Calculated properties

When the mean line of the regular N atoms inside the electrode in a stack of TiN(001)/a-Al2O3/TiN(001) stack with 5.2 extra O atoms per nm² is calculated with PBEsol on r2SCAN geometries (remark: one small model of the interface; the stack has a lower, rebuilt form), the site-to-site standard deviation of the initial-state N 1s binding energy shift is 0.02 eV.